formula & space group & case & functional & remark & result \\
\hline
the reaction AlH2(CH2CHCH2)* → AlH2* + CH2CHCH2* on Al/Rh-terminated RhAl(110) & - & - & harmonic transition-state theory on RPBE//rev-vdW-DF2 & - & decadic logarithm of the forward rate coefficient in s⁻¹ at 200 °C 2.7; decadic logarithm of the forward rate coefficient in s⁻¹ at 300 °C 4.1; decadic logarithm of the forward rate coefficient in s⁻¹ at 400 °C 5.0; log10 of the reverse rate coefficient in s⁻¹ per surface site at 300 °C, for unit coverages of the reacting species 7.0; log10 of the reaction probability per gas-surface collision at 300 °C 0.0 \\
wurtzite GaN & P63mc & Na on Ga's site & r²SCAN & - & nearest-neighbour Na–N distance, charge state -1 2.17 Å; sodium displacement from the lattice site in the -1 charge state 0.05 Å; nearest-neighbour Na–N distance, charge state -2 2.16 Å; sodium displacement from the lattice site in the -2 charge state 0.01 Å \\
gas-phase dissociative ionization e⁻ + MoF5(NHMe) → MoF5 + NHMe⁺ (rearranged) + 2 e⁻ & - & - & B2GP-PLYP-D3(BJ)//ωB97X-D3(BJ) & not checked against measurements & thermochemical threshold at 0 K 8.38 eV \\
clean (0001) surface of ruthenium & - & Mo atom (in MoO2; bonded to 2 O, and to 2 Ru of the surface) of the adsorbed product of the step MoO2Cl* → MoO2* + Cl* (earlier: MoO2Cl2 dissociates at its bond to Cl), coverage 0.99 × 10¹⁴ cm⁻² & RPBE ΔSCF on r2SCAN+rVV10 geometries & not checked against measurements; the product may have lower forms; less sure for a transition metal in a compound & Mo 3d5/2 XPS chemical shift vs. Mo bonded to 2 O and 2 Cl in MoO$_2$Cl$_2$ vapor with the adsorbate-free surface's work function added -5.69 eV \\
bare Mo(110) versus β-Si$_3$N$_4$(0001) with 6.0 OH and 6.0 NH per nm² & - & initial uptake of MoCl5 after the inhibitor ethanol (100 Pa; a layer with a one-molecule gap in each cell wherever it stays), precursor gas at 10 Pa & transition-state theory on optB88-vdW//r2SCAN+rVV10 (no better than guessing on published processes) & r2SCAN+rVV10 missed its lab check on sticking probabilities; first steps on ideal surfaces, not a film's selectivity; the limits are for a further step that takes 1 s or no time; the slab has a lower form; this approach missed its lab check on selectivity; uptake on Mo(110) is rough; uptake on hydroxylated Si3N4 may be too high & lower bound on log₁₀(r_Mo(110)/r_Si$_3$N$_4$) for hydroxylated Si$_3$N$_4$ at 250 °C 0.0; upper limit of lg of the ratio of uptake rates, Mo(110) over hydroxylated Si$_3$N$_4$, at 250 °C 4.1 \\
amorphous oxide of In and Zn in the atomic ratio 1:1 & - & O atom (neighbours In at 2.02 Å (which has 5 O), In at 2.06 Å (6 O), In at 2.16 Å (5 O)), sample 1, generated by quenching, no defect introduced, smeared by 1 eV, energy axis anchored to the peak position measured for ZnO & r2SCAN with half a core hole & not checked against measurements; a learned potential made the glass & O K-edge XAS peak cross-section (1st of 2 peaks) 1.09 Mb; absolute height of the 2nd of 2 peaks in the oxygen K-edge absorption spectrum 0.95 Mb \\
β-Si$_3$N$_4$(0001) functionalized with NH$_2$ at 6.0/nm² and NH at 6.0/nm² & - & band of the wag of NH2 bonded to two Si (one mode per cell) at the reacting site before the step N-MoF5* + NH3 → N-MoF4(NH2)* + HF (earlier: MoF6 binds at N-H and loses F as HF; one surface proton had also moved), computational cell 1.5 nm² in area & r2SCAN+rVV10 & - & assigned motion's contribution to the vibrational band 79 % \\
Ta3B2 & P4/mbm & (100) top surface, current along [001], single crystal with fully diffuse surfaces & r2SCAN + a Boltzmann size-effect model & not checked against measurements; its bulk resistivity comes from a calculation that missed its lab check & 295 K resistivity of a 5 nm-thick film 16.3 μΩ-cm; 295 K resistivity of a 10 nm-thick film 11.9 μΩ-cm; 295 K resistivity of a 20 nm-thick film 9.31 μΩ-cm \\
reaction Ir(EtCp)(cod)* + O* → Ir(EtCp)* + cyclo[CH(O)CH2CH2CHCHCH2CH2CH]* on Ir(111) & - & cod: 1,5-cyclooctadiene & harmonic transition-state theory on optB88-vdW//rev-vdW-DF2 & the same calculation in rev-vdW-DF2 missed its lab check on barriers; the path may rise further; only an estimate, as no saddle converged & log10 k$_{fwd}$ (s⁻¹ per site, unit coverages) at 200 °C 9.2; log10 k$_{fwd}$ (s⁻¹ per site, unit coverages) at 300 °C 9.6; log10 k$_{fwd}$ (s⁻¹ per site, unit coverages) at 400 °C 9.9; log10 of the reverse rate coefficient in s⁻¹ per surface site at 300 °C, for unit coverages of the reacting species -5.9 \\
w-AlN(0001) parallel-plate capacitor (CoSi$_2$(110) plates, shorted, V = 0) & - & 8 cation planes thick, fluorite-type CoSi2 strained to fit the film, abrupt single-domain model, at the interface that the polarization points toward & r2SCAN+rVV10 & not checked against measurements & number of contacts per unit area between film Al and electrode Si atoms 7.2 per nm²; d$_{min}$(Al_film–Si_electrode) 2.50 Å; mean contact distance d(Al_film–Si_electrode) 2.55 Å; number of contacts per unit area between film Al and electrode Co atoms 7.2 per nm²; d$_{min}$(Al_film–Co_electrode) 2.57 Å; mean contact distance d(Al_film–Co_electrode) 2.70 Å \\
gaseous Zr(CH2SiMe3)Cl3 & - & name: trichloro(trimethylsilylmethyl)zirconium & ωB97M-V without VV10//ωB97X-D3(BJ) & not checked against measurements & average static electronic dipole polarizability 23.5 Å^3 \\
SiH$_4$ adsorbed on Si-terminated C54 TiSi$_2$(111) with 8.8 × 10¹⁴ atoms/cm² of predeposited Si & - & slab area 1.36 × 10⁻¹⁴ cm² per cell & rev-vdW-DF2 & this method missed its lab check on clean surfaces & energy of adsorption (negative = exothermic) -0.22 eV \\